formula & space group & system & functional & result \\
\hline
YGa2 & P6/mmm & +2.4% biaxial strain in the (0001) plane & r2SCAN & ρλ figure of merit for basal-plane transport 14.31 10⁻¹⁶ Ω m²; ρ$_{0λ}$ along c 10.80 10⁻¹⁶ Ω m² \\
AlCu & P-6m2 & - & r2SCAN & ρλ figure of merit for basal-plane transport 14.28 10⁻¹⁶ Ω m²; ρ$_{0λ}$ along c 12.69 10⁻¹⁶ Ω m² \\
body-centered cubic Rb & - & under biaxial strain of +1.6% in the (111) plane & r2SCAN & ρλ figure of merit for basal-plane transport 26.86 10⁻¹⁶ Ω m²; ρ$_{0λ}$ along c 26.96 10⁻¹⁶ Ω m²; E$_{strained}$ − E$_{unstrained}$ 0.737 meV atom⁻¹; average in-plane stress (σ$_{xx}$ + σ$_{yy}$)/2 (tensile > 0) 0.081 GPa \\
Ti$_{2}$Cd & I4/mmm, No. 139 & using the Ti$_{2}$Pd cell parameters & PBEsol & ρλ figure of merit for basal-plane transport 9.389 10⁻¹⁶ Ω m²; ρ$_{0λ}$ along c 16.17 10⁻¹⁶ Ω m² \\
B2 AuZn & Pm-3m, No. 221 & uniaxial [111] strain of +0.5% & WC & ρλ figure of merit for basal-plane transport 8.144 10⁻¹⁶ Ω m²; ρ$_{0λ}$ along c 8.020 10⁻¹⁶ Ω m² \\
TaHfC$_{2}$ & P4/mmm, No. 123 & using the TaNbC$_{2}$ cell parameters & PBEsol & ρλ figure of merit for basal-plane transport 9.638 10⁻¹⁶ Ω m²; ρ$_{0λ}$ along c 8.812 10⁻¹⁶ Ω m² \\
AlB2-type TaB$_{2}$ & P6/mmm, No. 191 & - & r2SCAN & ρλ figure of merit for basal-plane transport 5.843 10⁻¹⁶ Ω m²; ρ$_{0λ}$ along c 5.599 10⁻¹⁶ Ω m² \\
NbTiCN & P3m1, No. 156 & using the NbMoCN cell parameters & PBEsol & ρλ figure of merit for basal-plane transport 7.932 10⁻¹⁶ Ω m²; ρ$_{0λ}$ along c 16.35 10⁻¹⁶ Ω m² \\
beta-Sn & I4$_{1}$/amd, No. 141 & external pressure of 8 GPa & r2SCAN & ρλ figure of merit for basal-plane transport 8.005 10⁻¹⁶ Ω m²; ρ$_{0λ}$ along c 8.827 10⁻¹⁶ Ω m² \\
L11 PtCu & - & under biaxial strain of +3% in the (0001) plane & PBE & ρλ figure of merit for basal-plane transport 6.886 10⁻¹⁶ Ω m²; ρ$_{0λ}$ along c 18.05 10⁻¹⁶ Ω m² \\
TaVC2 & P-6m2 & - & PBEsol & ρλ figure of merit for basal-plane transport 11.06 10⁻¹⁶ Ω m²; ρ$_{0λ}$ along c 5.797 10⁻¹⁶ Ω m² \\
NiCuSn$_{2}$ & P-3m1, No. 164 & using the AuCuSn$_{2}$ cell parameters & PBEsol & ρλ figure of merit for basal-plane transport 9.195 10⁻¹⁶ Ω m²; ρ$_{0λ}$ along c 13.81 10⁻¹⁶ Ω m² \\
tetragonal YC$_{2}$ & - & - & r2SCAN & ρλ figure of merit for basal-plane transport 12.15 10⁻¹⁶ Ω m²; ρ$_{0λ}$ along c 7.876 10⁻¹⁶ Ω m² \\
fluorite-type CoSi2 & Fm-3m & +1.5% uniaxial strain along [001] & r2SCAN & ρλ figure of merit for basal-plane transport 9.581 10⁻¹⁶ Ω m²; ρ$_{0λ}$ along c 9.102 10⁻¹⁶ Ω m²; E$_{strained}$ − E$_{unstrained}$ 1.149 meV atom⁻¹; σ$_{uniaxial}$ (tensile > 0) 2.025 GPa \\
Hf$_{2}$Pd & I4/mmm, No. 139 & using the Hf$_{2}$Au cell parameters & PBEsol & ρλ figure of merit for basal-plane transport 14.27 10⁻¹⁶ Ω m²; ρ$_{0λ}$ along c 9.171 10⁻¹⁶ Ω m² \\
NiPtAl & I4mm, No. 107 & - & r2SCAN & ρλ figure of merit for basal-plane transport 9.581 10⁻¹⁶ Ω m²; ρ$_{0λ}$ along c 9.756 10⁻¹⁶ Ω m² \\